Simulation summary

* Al2B4N3P3 (C222), +3% uniaxial strain along [100]: r²SCAN energy relative to the unstrained cell 10.18 meV/atom, uniaxial stress, positive in tension 10.95 GPa
* YScInN3 (Imm2), -1.5% biaxial strain in the (001) plane, other dimensions held: r²SCAN mean distance to the nearest neighbour 2.282 Å, shortest distance from Y to its first shell of neighbours 2.331 Å, longest distance from Y to its first shell of neighbours 2.377 Å
* SrCaNCl (P-6m2): HSE12s theoretical smallest direct gap 3.368 eV
* Hf2Ti2CN3 (Pmmm), on the lattice of Hf2Zr2CN3: GGA-PBEsol density of states within about 0.2 eV of the Fermi level 0.381 states/eV per atom
* CsRbPbBrI$_3$ (Imm2): PET-MAD-S 1.6 (machine-learned potential) volume 50.4 Å³/atom
* TiTaNb$_2$N$_4$ (P4mm): r²SCAN density 9.365 g/cm³, mean distance to the nearest neighbour 2.175 Å, lattice constant a 3.060 Å, lattice constant c 8.912 Å, mean distance from the Ti site to its 6 nearest neighbours 2.178 Å
* WAlSeS3 (Amm2): r²SCAN highest zone-centre vibration of the computed cell 447.0 cm⁻¹
* Mg$_3$HgO$_4$ (P4/mmm): SevenNet-l3i5 (machine-learned potential) lowest optical phonon at the zone centre (negative if imaginary) -181.1 cm⁻¹
* D019 Mg3Y (P63/mmc): HSE density of states within about 0.2 eV of the Fermi level 0.712 states/eV per atom
* SrAu$_2$Ga (R-3m): SevenNet-0 (machine-learned potential) bulk modulus 58 GPa
* In$_2$TaNbO$_8$ (P2), +1.5% biaxial strain in the (010) plane: GGA-PBEsol energy relative to the unstrained cell 4.664 meV/atom, mean in-plane stress, positive in tension 4.121 GPa
* Sn$_2$Te$_3$ (R-3m): DFT-LDA lowest optical phonon at the zone centre (negative if imaginary) 48.75 cm⁻¹
* CuF3 (P6322), -2% biaxial strain in the (10-10) plane: r²SCAN lattice constant c 4.364 Å, density 4.814 g/cm³, mean distance to the nearest neighbour 1.865 Å, shortest distance from F to its first shell of neighbours 1.860 Å, longest distance from F to its first shell of neighbours 1.883 Å, strain normal to the (10-10) plane 1.996 %
* Pt$_4$Ni$_6$LiAu (I4/mmm): GGA-PBEsol (remark: without LO-TO splitting) top optical phonon 405 cm-1
* Sr3GaPO3 (P63/mmc): GGA-PBEsol energy of formation -1.93 eV/atom
* Ag2InAlO2Se2 (P1): MACE-MPA-0 (machine-learned potential) bulk modulus 34 GPa
* Ga$_3$AlAs$_2$N$_2$ (Cmm2): r²SCAN volume 16.2 Å³/atom
* CsN3 (R-3m): DFT-LDA mean electron mass 0.74 m_e
* InAl$_2$PAs$_2$ (I-4m2): GFN1-xTB (tight binding) lowest optical phonon at the zone centre (negative if imaginary) 25.57 cm⁻¹
* V$_3$W$_5$ (P4/mmm): MACE-MPA-0 (machine-learned potential) bulk modulus 308 GPa
* Y$_4$Zr$_2$CN$_5$ (C2/m): GGA-PBEsol density of states within about 0.4 eV of the Fermi level 0.167 states/eV per atom, shear modulus (Hill average) 139.0 GPa, Young's modulus (Hill average) 335.6 GPa, highest zone-centre vibration of the computed cell 586.8 cm⁻¹, energy of mixing from Y2ZrN3 and Y2ZrC3 in the P-3m1 structure 9.310 meV/atom, Poisson's ratio (Hill average) 0.207
* Ca2NbN3 (C2/c): GGA-PBEsol volume 15.1 Å³/atom
* NiAs-type barium oxide (P6$_3$/mmc), -2.4% uniaxial strain along [1-100]: rigid-ion Morse (force field) energy relative to the unstrained cell 1.775 meV/atom, uniaxial stress, positive in tension -1.083 GPa
* IrAgCu$_2$ (Pmm2): GGA-PBEsol lowest optical phonon at the zone centre (negative if imaginary) 69.82 cm⁻¹, electron-phonon coupling constant λ 0.508, electrons' mean free path at 300 K 5.934 nm
* ZrCu3S4 (I-42m): GGA-PBEsol (remark: without LO-TO splitting) top optical phonon 357 cm-1
* Mg$_2$MnHgTe$_4$ (P3m1): r²SCAN (remark: not the ground state) hole mass (harmonic mean over directions) 0.320 m_e, largest spin moment on one atom 4.590 μB
* TiIrAgCu (F-43m): r2SCAN+SOC volume 14.6 Å³/atom
* FeAu5 (Cmmm), on the lattice of PdAu5: r2SCAN+rVV10 net moment 0.56 μB/atom
* Cd$_3$SnSe$_4$ (I-42m): MACE-MPA-0 (machine-learned potential) (remark: doubtful: the cell is unstable against strain in DFT) elastic constant C11 41.55 GPa, elastic constant C12 32.81 GPa, elastic constant C13 32.42 GPa, elastic constant C33 40.19 GPa, elastic constant C44 -4.76 GPa
* Co4Ni (Immm), -1.2% biaxial strain in the (100) plane: HSE density of states within about 0.2 eV of the Fermi level 0.263 states/eV per atom, spin polarisation near the Fermi level -21.57 %, largest spin moment on one atom 2.184 μB, energy relative to the unstrained cell -8.487 meV/atom, mean in-plane stress, positive in tension 2.361 GPa
* V3Zn6Al2Ga (C2/m), at 2 GPa: GGA-PBEsol lowest optical phonon at the zone centre (negative if imaginary) 123.9 cm⁻¹
* Cu2SiSe3 (Imm2): optB88-vdW density of states within about 0.2 eV of the Fermi level 0.138 states/eV per atom